CoAuS2(010) surface (P2/c, no. 13), film 6.6 angstroms in thickness | PBEsol | surface energy per unit area: 0.71 J/m2
Hf4RhPd (Cmmm), (100) surface, 9.2 Å film | HISS (remark: doubtful: it includes the strain energy of another functional's geometry) | surface energy per unit area: 1.94 J/m2
Fe3Pt4Ni2 (C2/m), (100) surface, 7.8 Å film | HSE06 (remark: doubtful: it includes the strain energy of another functional's geometry) | surface energy per unit area: 1.87 J/m2
Mn3Si(100) surface (Pmmn, no. 59), film 6.1 angstroms in thickness | PET-OMat-S (machine-learned potential) | surface energy per unit area: 1.84 J/m2
Al3Sc5(100) surface (I4/mmm, no. 139), film 8.7 angstroms in thickness | r2SCAN | surface energy per unit area: 1.31 J/m2
Ti2Zr2Hf3N7(100) surface (C2/m, no. 12), film 9.8 angstroms in thickness | r2SCAN | surface energy per unit area: 2.13 J/m2
ordered Sr0.5Ca0.5Ga(010) surface (Amm2, no. 38), film 6.2 angstroms in thickness | HSE06 (remark: doubtful: it includes the strain energy of another functional's geometry) | surface energy per unit area: 0.63 J/m2
AlPd(110) surface (P2_13, no. 198), film 6.9 angstroms in thickness | MEAM (force field) | surface energy per unit area: 1.54 J/m2